First-principles data

crystal, symmetry, system, method, remark, formation energy from the elements [eV/atom]
PbZnBiI, P-6m2, -, rev-vdW-DF2, -, -0.15
AgCd2InSe4, Cm, -, DFT-PBE, -, -0.51
Ga4TeSeS2, P3m1, -, DFT (LDA), -, -0.55
YHfC2, R-3m, -, DFT (LDA), -, -0.52
La3Y3TaNbO14, P1, -, revTPSS, doubtful: it includes the strain energy of another functional's geometry, -3.34
CdSb2, Pna21, -, PET-MAD-S 1.6 (machine-learned potential), -, -0.05
MoSeTe, P6_3mc, -, DFT (LDA), -, -0.44
NaScSe2, I4_1/amd, -, PET-MAD-S 1.6 (machine-learned potential), -, -1.77
AgCo5Sn2, Pm, -, DFT (LDA), -, 0.13
Ga2BC2, I4/mmm, -, DFT-PBE, -, 0.68
W2V2S3Se5, Pm, -, DFT-PBE, doubtful: it includes the strain energy of another functional's geometry, -0.71
MnCuCoNi5, Pmmm, -, DFT-PBE, doubtful: it includes the strain energy of another functional's geometry, 0.00
MgCuO2, Pm, -, DFT-PBE, -, -1.48
Ti3AlC, Pm-3m, -, rSCAN, -, -0.69
PbVCSn, P3m1, -, PET-OMat-S (machine-learned potential), -, 0.73
TiVCN, P3m1, -, DFT-PBEsol, -, -0.82
ScAlN2, Imma, -, DFT-PBE, doubtful: it includes the strain energy of another functional's geometry, -1.43
Ca2ZrHfO6, P4/mmm, -, MACE-MPA-0 (machine-learned potential), -, -3.31
Ti3SiSe8, C2/m, -, DFT (LDA), doubtful: it includes the strain energy of another functional's geometry, -0.81
InAlO3, Pm-3m, -, SevenNet-0 (machine-learned potential), -, -1.89
BaSrRu2O6, Amm2, -, MACE-MPA-0 (machine-learned potential), -, -1.82
HfPtTe4, P2/m, -, rSCAN, doubtful: it includes the strain energy of another functional's geometry, -0.56
Sn2C3Si3, Pm, -, r2SCAN+rVV10, doubtful: it includes the strain energy of another functional's geometry, 0.71
Ta2Mo2TiC5, I4/mmm, -, DFT-r2SCAN, -, -0.49
CoRhBO4, Pnma, -, PBE+U, -, -1.79
AuSb2GaSe5, P3m1, -, PBE+D3(BJ), -, -0.24
InGaP2, Cm, -, DFT-PBE, -, -0.31
ScNbGa2, Pmmm, -, DFT-PBEsol, -, -0.45
iron selenide, -, nanosheet, SevenNet-l3i5 (machine-learned potential), -, -0.25
SbAl3PAs3, Pm, -, PET-OMAD-S (machine-learned potential), -, -0.20
GeAs2S2Te2, Cm, -, MACE-MPA-0 (machine-learned potential), -, -0.02
zinc blende SnGe, -, -, LAK, doubtful: it includes the strain energy of another functional's geometry, 0.06